Simulation summary

Al substituting for Hf at the (011) twin boundary in monoclinic HfO2, substituting for Hf 2.2 Å from the boundary plane, charge -1, one solute atom per 1.13 nm² by r2SCAN (remark: not checked against measurements; no finite-size charge correction; the two grains differ in potential) → solute segregation energy, referenced to a substitutional site in bulk HfO$_2$ (negative values favour segregation) -0.52 eV